Calculated properties

| Compound | System | Functional | Average DOS within approximately ±0.4 eV of the Fermi level [states/eV per atom] | Spin polarization around the Fermi energy [%] | Total spin moment ms of the cell [μB] | Maximum spin magnetic moment on a single atom [μB] |
|---|---|---|---|---|---|---|
| iridium | iron at a substitutional site, 1/27 substitution | revPBE | 0.898 | 5.28 | 1.838 | 2.493 |